First-principles data

Formula	Case	Method	Result
gaseous ScCp2Cl	-	PBE0-D3(BJ)	minimum Sc–C distance between the central atom and the ligands 2.454 Å; longest Sc-C bond length from the central atom to a ligand 2.469 Å; Sc–Cl distance, centre to ligand 2.364 Å; net atomic charge of the central Sc (IAO analysis) 1.29 e; Bader atomic charge at the Sc centre 1.85 e
gaseous ScCp3	name: tris(cyclopentadienyl)scandium	ωB97X-D3(BJ)	length of the shortest bond between central Sc and ligand C 2.515 Å; longest Sc(center)–C(ligand) distance 2.623 Å; Cp(centroid)–Sc–Cp(centroid) angle 120 degrees
gaseous ScCp2(OSiMe3)	-	PBE0-D3(BJ)	minimum Sc-C distance from the central atom to a ligand 2.470 Å; longest Sc-C bond length, centre to ligand 2.490 Å; Sc-O bond distance, center to ligand 1.903 Å; central Sc atomic charge from intrinsic atomic orbitals 1.36 e; atoms-in-molecules (AIM) charge of the central Sc atom 1.92 e
gaseous Sc(MeCp)3	-	PBE0-D3(BJ)	minimum Sc-C distance from the central atom to a ligand 2.497 Å; longest Sc-C bond length, centre to ligand 2.649 Å; central Sc atomic charge from intrinsic atomic orbitals 1.32 e; atoms-in-molecules (AIM) charge of the central Sc atom 1.82 e
gaseous ScMe3⁺	doublet, cation of: trimethylscandium	ωB97X-D3(BJ)	length of the shortest bond between central Sc and ligand C 2.096 Å; longest Sc(center)–C(ligand) distance 2.510 Å; smallest ∠(C–Sc–C) 105 degrees; maximum bond angle θ(C-Sc-C) 107 degrees
gaseous ScCp2(hmds)	hmds: bis(trimethylsilyl)amido	PBE0-D3(BJ)	minimum Sc-C distance from the central atom to a ligand 2.474 Å; longest Sc-C bond length, centre to ligand 2.506 Å; Sc-N bond distance, center to ligand 2.062 Å; central Sc atomic charge from intrinsic atomic orbitals 1.31 e; atoms-in-molecules (AIM) charge of the central Sc atom 1.88 e
gaseous [Sc(vinyl)3]2	-	PBE0-D3(BJ)	minimum Sc-C distance from the central atom to a ligand 2.146 Å; longest Sc-C bond length, centre to ligand 2.443 Å; central Sc atomic charge from intrinsic atomic orbitals 1.16 e; atoms-in-molecules (AIM) charge of the central Sc atom 1.86 e; separation of the two central atoms 2.633 Å
gaseous Sc(MeCp)3⁺	doublet, cation of: tris(methylcyclopentadienyl)scandium	ωB97X-D3(BJ)	length of the shortest bond between central Sc and ligand C 2.499 Å; longest Sc(center)–C(ligand) distance 2.532 Å; MeCp-Sc-MeCp angle 120 degrees